formula & space group & case & method & remark & result \\
\hline
WCl2 & Cmce & - & rev-vdW-DF2 & not checked against measurements & heat of formation at 298 K from solid tungsten and Cl$_2$ gas at 1 bar, with harmonic phonons -0.842 eV/atom \\
P(CF$_3$)⁻(g) → P⁻(g) + CF$_3$(g) & - & - & ωB97M-V//ωB97X-D3(BJ) & not checked against measurements & energy change on dissociation at 0 K 3.82 eV \\
gas-phase reaction MoCpMe(CO)3 + SiH4 → MoCpH(CO)3 + SiH3Me & - & - & transition-state theory on ωB97M-V//PBE0-D3(BJ) & not checked against measurements; oxidative addition wasn't searched & common logarithm of the pseudo-unimolecular rate constant in s⁻¹ at 200 °C with the co-reactant at 100 Pa -19.7; common logarithm of the pseudo-unimolecular rate constant in s⁻¹ at 300 °C with the co-reactant at 100 Pa -15.8; common logarithm of the pseudo-unimolecular rate constant in s⁻¹ at 400 °C with the co-reactant at 100 Pa -13.1 \\
MFM capacitor of tetragonal (P4mm) PbTiO$_3$ (001) with its Rh-terminated RhAl(001) top and bottom electrodes shorted & - & 16 cation planes thick, ending in TiO2 below and PbO above, CsCl-type RhAl strained to fit the film, abrupt single-domain model & r²SCAN+rVV10 & not checked against measurements; the electrode is strained by up to 7.8%; carriers spilled into the film in r2SCAN+rVV10, so barriers and fields reflect a pinned band edge, not the interface; such voltages were far off in lab checks, mostly with the wrong sign & built-in voltage (Φ$_{Bn}$,top − Φ$_{Bn}$,bottom)/q at D = 0 0.51 V \\
the gas-phase reaction Rh(MeCp)(chd) → Rh(MeCp) + chd & - & chd: 1,3-cyclohexadiene & ωB97M-V//PBE0-D3(BJ) & not checked against measurements; unsure, as CCSD(T) disagrees & reaction enthalpy Δ$_r$H at T = 298 K 311.8 kJ/mol \\
silanol-terminated SiO$_2$(101) in the α-cristobalite structure, α$_{OH}$ = 4.9 OH/nm² (single silanols only) & - & reaction O-Sn(NMe2)3* + O → O-Sn(NMe2)2(NMeCH2)* + OH (hydrogen abstraction by a radical; following O-H* + Sn(NMe2)4 → O-Sn(NMe2)3* + HNMe2; the grafted Sn is bonded to one O of the surface), 1.63 nm² surface cell & r²SCAN+rVV10 & not checked against measurements & reaction energy ΔE, separated reactants → separated products, at the most favorable site found -0.71 eV \\
thermal ALD of NbSi2 on Si-terminated NbSi2(10-12) from NbCp(CO)4, then Si2Cl6, then H2 & - & doses: 10 Pa for 2 s then 100 Pa for 10 s then 100 Pa for 10 s, with 5 s purges & a mean-field microkinetic model on RPBE//rev-vdW-DF2 (worse than guessing on published processes) & this model missed its lab check; the model has no sink for the precursor's carbon, so any that stays limits growth; saturation is unsure, as dense layers rebuild the surface; no growth of NbSi2; that may be false, as this functional puts deposition too far uphill & net areal density of Nb atoms added per cycle at 400 °C 0.00 atoms/nm²; net areal density of Si atoms added per cycle at 400 °C 0.00 atoms/nm² \\
InGaZnO$_4$ & #10 & $\mathrm{V_{O}}$–$\mathrm{Ga_{Zn}}$, cations ordered, O site, first shell of 3 In + 1 Zn with mean distance 2.12 Å, m$_{tot}$ = 1 μB at q = +2 and 0 μB at q = +1, metastable (not lowest-energy) state at q = +1 & r²SCAN + one-dimensional multiphonon theory with HSE06 coupling & one charge is never the lowest (negative U); the pair isn't bound at some charges; one vibration describes it poorly; such values missed their lab check badly, and real capture can be far faster & σ$_p$(T = 300 K) for direct multiphonon capture of a hole at a defect of charge +1 2.4e-20 cm² \\